compound, symmetry, method, wavenumber of the most intense infrared band [cm^-1], IR intensity of the most intense mode [km/mol], summed IR intensity ΣI_IR [km/mol], highest infrared-active longitudinal optical mode frequency [cm^-1]
ZnBeGe2As4, "I-4, No. 82", r²SCAN, 474, 449, 1224, 512
silver gallium aluminum sulfide (AgGaAl4S8), "P-42m, No. 111", r²SCAN, 469, 1384, 5560, 515
strontium indium phosphide (Sr3InP3), "Pnma, No. 62", r2SCAN+rVV10 and r2SCAN, 222, 658, 3420, 317
Pb2WO5, C2/m, r²SCAN, 813, 1337, 5969, 946
Bi3ScO6, P21/c, r²SCAN, 313, 2217, 12499, 596
Mg3SrSiN4, "I41/a, No. 88", r²SCAN, 736, 1191, 8540, 861
V3Mo(PO4)6, P1, r2SCAN+U and HSE06, 961, 6839, 68889, 1205
Mn3TiO8, P63mc, r2SCAN+U and HSE06, 405, 4057, 15607, 796